Calculated properties

With PBE0, we obtain for MnHgSe₂ (space group Cm) a calculated electronic band gap of 1.67 eV. With DFT (PBEsol), we obtain for Si3Ge2Sn (space group P3m1) a DOS near EF (about ±0.2 eV) of 0.084 states/eV per atom. Calculations on V₂GaN MAX phase with r2SCAN+rVV10 yield a DOS near EF (about ±0.2 eV) of 0.733 states/eV per atom. With PBE+D3(BJ), we obtain for BeZnSeTe (space group P3m1) (-1.5% biaxial strain in the (0001) plane) an E_strain of 4.900 meV/atom and an avg. in-plane stress (+ = tension) of -2.216 GPa. With LDA (VWN), we obtain for NaLiClBr (space group R3m) (-2.25% uniaxial strain along [0001]) an effective mass of electrons of 0.37 m0. With PBE+U, we obtain for Sr₃CrNiO₆ (space group R3̄c) a formation energy from the elements of -2.53 eV atom⁻¹. With DFT (PBEsol), we obtain for Ca₂OsH₆ (space group Fm3̄m) (+2% biaxial strain in the (110) plane, other dimensions held) (remark: without LO-TO splitting) a highest Γ-point phonon frequency of 1922 cm-1. With DFT (PBE), we obtain for a 2D sheet of Sn₂Ge₂Se₅S₃ (+2.4% biaxial strain in its plane) (remark: doubtful) an electron affinity (EA) of 5.48 eV. Calculations on SnGe (space group F-43m) with DFT (LDA) (remark: doubtful: it includes the strain energy of another functional's geometry) yield a formation energy from the elements of 0.03 eV atom⁻¹. With mBJ, we obtain for HfGe₂SiO₈ (space group Pmmm) a calculated smallest direct gap of 3.390 eV. With DFT (PBEsol), we obtain for RhCo₂CuAl₂ (space group P4̄m2) a calculated density of 6.303 g cm⁻³, a mean nearest-neighbor separation of 2.385 angstrom, a lattice constant a of 4.116 angstrom, a cell parameter along the c axis of 10.52 angstrom and a ⟨dNN⟩ (Rh site, 10-fold coordination) of 2.540 angstrom. With DFT (PBEsol), we obtain for WC-type MoN (+0.8% biaxial strain in the (0001) plane) a DOS near EF (about ±0.2 eV) of 0.536 states/eV per atom, a Fermi-surface average of vF of 6.325 10⁵ m/s, an E_strain of 2.638 meV/atom and an avg. in-plane stress (+ = tension) of 5.144 GPa. With DFT (PBEsol), we obtain for InGa₄P₃As₂ (space group R3m) a lattice constant a of 3.968 angstrom, a cell parameter along the c axis of 48.71 angstrom, a calculated density of 4.774 g cm⁻³ and a mean nearest-neighbor separation of 2.389 angstrom. Calculations on Li3Co2ZnO6 (space group C2/m) with SevenNet-0 (machine-learned potential) yield a Hill-averaged shear modulus GH of 30.52 GPa and a Hill-averaged Young's modulus of 82.23 GPa. With DFT (PBEsol), we obtain for LiLa2FeO6 (space group R-3) (-2.4% biaxial strain in the (0001) plane) an effective mass of electrons of 1.01 m0. Calculations on InAl₂As₃ (space group I4̄m2) with DFT (PBEsol) yield a Hill-averaged shear modulus GH of 34.34 GPa, a Hill-averaged Young's modulus of 87.88 GPa, a second-order elastic constant C11 of 120.2 GPa, a second-order elastic constant C12 of 29.17 GPa and a second-order elastic constant C13 of 51.10 GPa.